DFT results

Formula & Symmetry & System & Method & Remark & Result \\
\hline
AlGeLa2 & No. 38 & - & HSE06 & - & lowest optical phonon at the zone centre (negative if imaginary) 95.01 cm⁻¹ \\
AsAuKRb & No. 40 & under an applied pressure of 3 GPa & DD-RSH-CAM & - & calculated smallest direct gap 1.992 eV \\
AsCdPPb & No. 160 & same cell size and shape as CdSnPAs & PBEsol & - & density of states within about 0.2 eV of the Fermi level 0.142 states/eV per atom \\
GeHfO8Si2 & No. 71 & - & PBEsol & - & long-wavelength refractive index (mean over directions) 2.053 \\
1T-SiTe2 & P-3m1 & -2% uniaxial strain along [11-20] & LDA & - & density of states within about 0.2 eV of the Fermi level 0.459 states/eV per atom; mean Fermi velocity 5.427 10⁵ m/s \\
NbTiCN & R3m & - & r2SCAN & without LO-TO splitting & highest zone-center phonon frequency 662 cm-1 \\
AuMgPdPt & No. 47 & - & PET-OMAD-S (machine-learned potential) & - & formation energy -0.53 eV/atom \\
ordered MoOI0.5Br1.5 & No. 1 & - & PBEsol+SOC & - & largest orbital moment on one atom, in size 0.036 μB \\
CaPtAs2O8 & C2/m & +2% biaxial strain in the (001) plane, other dimensions held & vdW-DF3-opt1 & - & energy relative to the unstrained cell 4.916 meV/atom; mean in-plane stress, positive in tension 3.392 GPa \\
CdMgSSe2Zn & No. 5 & - & PBEsol & - & longitudinal speed of sound in a polycrystal 4.299 km/s; transverse speed of sound in a polycrystal 2.059 km/s; elastic Debye temperature 238.2 K \\
Al4BiInSb4 & No. 8 & - & PET-MAD-S 1.6+D3(BJ) (machine-learned potential) & - & volume 30.6 Å³/atom \\
Al3CoRh2Ti3 & No. 189 & - & optB88-vdW & - & formation energy -0.71 eV/atom \\